DFT results

optB88-vdW//r²SCAN+rVV10 run on pristine Ru(0001), reaction [C6H6N]* + Ru(dmbd)(CO)3 → [C6H6N]Ru(dmbd)(CO)2* + CO (Ru(dmbd)(CO)3 = tricarbonyl(2,3-dimethylbutadiene)ruthenium) at a full inhibitor layer of aniline (bound by aniline → C6H6N* + ½ H2; 1.9 per nm²), 1.57 nm² surface unit cell (remark: not checked against measurements) finished: reaction energy (from the separated reactants to the adsorbed products) = -1.75 eV, reaction energy (from the separated reactants to the separated products) = 0.20 eV
optB88-vdW//rev-vdW-DF2 run on the reaction CNH* → NH* + C* on Mo(321) (remark: not checked against measurements) finished: reaction energy (each species adsorbed separately) = -0.77 eV